Calculated properties

La2O3 in R-3
functional: LDA
calculated largest spacing between adjacent energy levels near the Fermi level: 3.420 eV
calculated occupied-unoccupied gap: 3.420 eV
measured: La2O3 (P-3m1): band gap = 6.0 eV

BaPbOsO6 in P312
functional: PBEsol
calculated largest spacing between adjacent energy levels near the Fermi level: 0.561 eV
calculated occupied-unoccupied gap: 0.561 eV

LiAgCl2 in P-4m2, neutral vacant Cl site (Va_Cl), 32-atom simulation cell
functional: DD-PBE0
remark: doubtful
calculated largest spacing between adjacent energy levels near the Fermi level: 2.457 eV

B1 InN, Pd at the In position (Pd_In), site fraction 1/16
functional: HSE06
calculated largest spacing between adjacent energy levels near the Fermi level: 0.957 eV
calculated occupied-unoccupied gap: 0.000 eV
measured: undoped InN (wurtzite, P63mc): band gap = 0.7 eV (298 K, approximate)